Simulation summary

r2SCAN+rVV10//rev-vdW-DF2 gives the elementary step NH3* → NH2* + H* at the Al/Ru-terminated (110) surface of RuAl (remark: the same calculation in rev-vdW-DF2 missed its lab check; the slab's lower magnetic state isn't used) an activation energy from the adsorbed reactant of 1.20 eV and an Ea,app (from the gas-phase reactant) of 0.02 eV.
r2SCAN+rVV10//rev-vdW-DF2 predicts that the reaction Ni(iPr-dad)2* → Ni(iPr-dad)* + iPr-dad* on Ni/Si-terminated NiSi(111) precovered with 3.9 CH3 per nm² (1.54 nm² cell, iPr-dad: 1,4-diisopropyl-1,4-diazabutadiene) (remark: the same calculation in rev-vdW-DF2 missed its lab check on clean surfaces' barriers; DFT didn't follow the whole path) has an activation energy from the adsorbed reactant of 1.48 eV and an Ea,app (from the gas-phase reactant) of 0.54 eV.
optB88-vdW//rev-vdW-DF2 gives the reaction cyclo[C(CH3)(NCH3)N(CH3)Si]* → SiN(C(CH3)(NCH3))(CH3)* on Ni(111) (remark: the same calculation in rev-vdW-DF2 missed its lab check; a bond is so stretched that an adsorbate may be little more than its pieces; the saddle has no imaginary mode on a rigid slab) an activation energy from the adsorbed reactant of 0.01 eV.
rev-vdW-DF2 gives the reaction AlH3(N(CH3)3)* → AlH2(N(CH3)3)* + H* on Mo(110) precovered with 3.6 N(CH3)2 per nm² (1.12 nm² surface supercell) (remark: this method missed its lab check on clean surfaces' barriers; the layer rearranges into a higher form than its reference, and a lower one may exist; it may split as it lands) an activation energy from the adsorbed reactant of 0.05 eV.
RPBE//rev-vdW-DF2 gives the reaction ScCp2Cl* → ScCpCl* + (Cp)* on Al/Sc-terminated Al3Sc(111) precovered with 5.4 C2H5 per nm² (2.03 nm² surface supercell) (remark: the layer rearranges into a higher form than its reference, and a lower one may exist; DFT didn't follow the whole path; the reactant is unbound in this method, so this means little) an activation energy from the adsorbed reactant of 3.70 eV.
r2SCAN+rVV10//rev-vdW-DF2 predicts that the reaction Ni(CH3CH(CH2)CH3)Cl* → Ni(CH3C(CH2)CH3)Cl* + H* on Al-terminated NiAl(100) (remark: the same calculation in rev-vdW-DF2 missed its lab check; the barrier may be too low, as DFT didn't follow the whole path) has an activation energy from the adsorbed reactant of 0.24 eV.
optB88-vdW//rev-vdW-DF2 predicts that the reaction Nb(CH3)3Cl2* → Nb(CH3)2Cl2* + CH3* on Si-terminated NbSi2(10-12) precovered with 13.7 Si per nm² (1.53 nm² cell) (remark: the same calculation in rev-vdW-DF2 missed its lab check on clean surfaces' barriers; an adsorbed state may be short-lived; a ligand has nearly left the adsorbed molecule; the layer has a lower arrangement that the search missed; the barrier may be too high, as the path starts above the reactants' lowest state) has an activation energy from the adsorbed reactant of 0.67 eV.
RPBE//rev-vdW-DF2 predicts that decomposition of adsorbed W(CH3)Br4 to adsorbed WBr4 and adsorbed CH3 on the W(110) surface (remark: the saddle has no imaginary mode on a rigid slab; further bonds break past the saddle) has an activation energy from the adsorbed reactant of 0.04 eV.
RPBE//rev-vdW-DF2 gives (CH3)3CN* → CH3C(CH2)(CH3)N* + H* on N-precovered, Si-terminated tetragonal MoSi2(112) (7.3 N/nm²) (1.24 nm² surface supercell) (remark: the surface itself rearranges; an adsorbed state may be short-lived; the layer has a lower arrangement that the search missed; may include a further rebuilding of the surface) an activation energy from the adsorbed reactant of 1.87 eV.
optB88-vdW//rev-vdW-DF2 gives the reaction Co(tmeda)(C2H4)* → Co(C2H4)* + tmeda* on Co(0001) (tmeda: tetramethylethylenediamine) (remark: the same calculation in rev-vdW-DF2 missed its lab check; the barrier may be too low, as DFT didn't follow the whole path) an activation energy from the adsorbed reactant of 1.16 eV.
RPBE//rev-vdW-DF2 gives the elementary step SiH3N(C(CH3)(NCH(CH3)2))(CH(CH3)2)* → SiH3* + iPr-AMD* over Cu(111) (iPr-amd: N,N'-diisopropylacetamidinate) (remark: a lower, chelated state may have been missed; the reactant is unbound in this method, so this means little) an activation energy from the adsorbed reactant of 0.62 eV.
RPBE//rev-vdW-DF2 predicts that the reaction SiOC(CH3)(CHC(CH3)(O))* → acac* + Si* on Sc/Si-terminated ScSi(010) (axes c < a < b) (acac: acetylacetonate) has an activation energy from the adsorbed reactant of 0.12 eV.
rev-vdW-DF2 gives *CH3C(O)O → *CH2C(O)O + *H over Ir(100) (remark: this method missed its lab check) an activation energy from the adsorbed reactant of 0.90 eV.
optB88-vdW//rev-vdW-DF2 gives the reaction AlHI* → AlI* + H* on Al-terminated D023-ZrAl3(110) (remark: the same calculation in rev-vdW-DF2 missed its lab check) an activation energy from the adsorbed reactant of 0.29 eV.
RPBE//rev-vdW-DF2 gives the reaction Si3H8* → SiH3SiHSiH3* + H* on Si-terminated Mo3Si(110) precovered with 5.9 I per nm² (1.35 nm² cell) (remark: it may split as it lands; the layer rearranges into a higher form than its reference, and a lower one may exist; the reactant is unbound in this method, so this means little) an activation energy from the adsorbed reactant of 2.13 eV.
optB88-vdW//rev-vdW-DF2 predicts that the reaction Al(CH3)2Cl* → Al(CH3)Cl* + CH3* on Al/Co-terminated CoAl(110) precovered with 6.6 CH3 per nm² (0.91 nm² surface supercell) (remark: the same calculation in rev-vdW-DF2 missed its lab check on clean surfaces' barriers; the layer rearranges into a higher form than its reference, and a lower one may exist; an adsorbed state may be short-lived; the barrier may be too high, as the path starts above the reactants' lowest state; the saddle has no imaginary mode on a rigid slab) has an activation energy from the adsorbed reactant of 1.02 eV.